Calculated properties

1. zinc blende cadmium monosulfide in No. 216: PBE+D3(BJ) S-wave velocity of the polycrystalline material 1.838 km/s, Debye temperature derived from elastic moduli 209.5 K [experimental value: CdS (P63mc): transverse speed of sound = 1.8 km/s (300 K); CdS (hexagonal, P63mc): Debye temperature = 215 K]
2. K4I3Cl in Pm-3m: PBE S-wave velocity of the polycrystalline material 1.503 km/s, Debye temperature derived from elastic moduli 141.8 K